First-principles data

With HSE06 hybrid DFT, we obtain for a neutral S interstitial in CaCu3S3 (R-3) (28-atom cell, from the pure elements) (remark: doubtful: it includes the strain energy of another functional's geometry) a formation enthalpy of 1.31 eV.

With DFT-LDA, we obtain for a neutral vacant Te site (Va_Te) (next to 3 Mg and 1 Zn) in MgCdZn2Te4 (R3m, #160) (supercell size: 32 atoms, reference: pure elements) (remark: doubtful: it includes the strain energy of another functional's geometry) a formation enthalpy of 3.72 eV.

Calculations on a neutral vacant Sn site (Va_Sn) in ordered Sn0.25Si0.25Ge0.5 (P-4m2, #115) (supercell size: 32 atoms, reference: pure elements) with HSE06 hybrid DFT (remark: doubtful: it includes the strain energy of another functional's geometry) yield a formation enthalpy of 2.83 eV.

Calculations on a neutral Fe-on-Co antisite defect (Fe_Co) (next to 4 Co, 2 Fe, 2 Mn and 4 Ni) in MnFe2Co3Ni6 (P2/m, #10) (supercell size: 24 atoms, reference: pure elements) with DFT-LDA (remark: doubtful: it includes the strain energy of another functional's geometry) yield a formation enthalpy of 0.16 eV.

Calculations on a neutral Mg-on-Sr antisite (8-fold site) in Sr4Mg3Al (P4/mmm) (32-atom cell, from the pure elements) with DFT-LDA (remark: doubtful: it includes the strain energy of another functional's geometry) yield a formation enthalpy of 0.77 eV.

Calculations on a neutral vacant Cu site (Va_Cu) in NbPtCu4 (F-43m, #216) (supercell size: 24 atoms, reference: pure elements) with AM05 (remark: doubtful: it includes the strain energy of another functional's geometry) yield a formation enthalpy of 1.21 eV.

With r2SCAN+rVV10, we obtain for neutral interstitial Li (Li_i) in tetragonal YOCl (P4/nmm, #129) (supercell size: 24 atoms, reference: pure elements) (remark: doubtful: it includes the strain energy of another functional's geometry) a formation enthalpy of 2.54 eV.

Calculations on a neutral Mo-on-Ir antisite defect (Mo_Ir) in MoIrSi (Pnma, #62) (supercell size: 24 atoms, reference: pure elements) with DFT (PBEsol) yield a formation enthalpy of 1.46 eV.

Calculations on a neutral In-on-Te antisite defect (In_Te) in ordered InTe0.5S0.5 (Pmn21, #31) (supercell size: 32 atoms, reference: pure elements) with DFT (PBEsol) (remark: doubtful) yield a formation enthalpy of 1.73 eV.

With vdW-DF2, we obtain for a neutral vacant As site (Va_As) (site 1 of 3) in La2Cu3AuAs4 (P-4m2, #115) (supercell size: 40 atoms, reference: pure elements) (remark: doubtful: it includes the strain energy of another functional's geometry) a formation enthalpy of -1.03 eV.

Calculations on a neutral vacant Si site (Va_Si) (next to 4 Co, 1 Pd and 4 Pt) in Co2PtPdSi2 (P4mm, #99) (supercell size: 24 atoms, reference: pure elements) with PET-OMat-S (machine-learned potential) yield a formation enthalpy of 3.08 eV.

Calculations on a neutral vacant Sc site (Va_Sc) (8-fold site) in Sc4Pt2PdAg (R-3m, #166) (supercell size: 32 atoms, reference: pure elements) with BEEF-vdW (remark: doubtful: it includes the strain energy of another functional's geometry) yield a formation enthalpy of 1.77 eV.

Calculations on a neutral vacant Rh site (Va_Rh) (next to 2 Pd, 8 Rh and 2 Ru) in RuRh6Pd (P4/mmm, #123) (supercell size: 32 atoms, reference: pure elements) with MACE-MPA-0 (machine-learned potential) yield a formation enthalpy of 1.78 eV.

With HSE06 hybrid DFT, we obtain for a neutral Cu-on-P antisite defect (Cu_P) in Cu7P (Fm-3m, #225) (in the phosphorus-rich limit, using a cell of 32 atoms) (remark: doubtful: it includes the strain energy of another functional's geometry) a formation enthalpy of -0.46 eV.

With vdW-DF-C09, we obtain for neutral interstitial Cu (Cu_i) in RbLuO2 (P63/mmc, #194) (supercell size: 32 atoms, reference: pure elements) (remark: doubtful: it includes the strain energy of another functional's geometry) a formation enthalpy of 5.12 eV.

Calculations on a neutral Ir vacancy (4-fold site) in ScIr6Si4 (P-6m2) (33-atom cell, from the pure elements) with DFT (PBEsol) yield a formation enthalpy of 1.57 eV.